Computed values

| Compound | Space group | System | Theory | Density of states within about 0.4 eV of the Fermi level [states/eV per atom] |
|---|---|---|---|---|
| TlLi2 | Cmcm | Pb on the Tl site, 1 in every 12 substituted | DFT (r2SCAN) | 0.267 |